First-principles data

SG4 run on La3Y2LuO9 [P3m1], -1.5% biaxial strain in the (10-10) plane finished: mean electron mass = 1.94 electron masses
PBEsol run on Mg3MoN4 [Pmn21] (remark: doubtful) finished: mean electron mass = 2.10 electron masses